compound	space group	method	formation energy [eV per atom]
In2Zn	I4/mcm, no. 140	PET-OMAD-S (machine-learned potential)	0.03